HSEsol predicts that an ultrathin sheet of BN has a theoretical minimum direct band gap of 6.091 eV.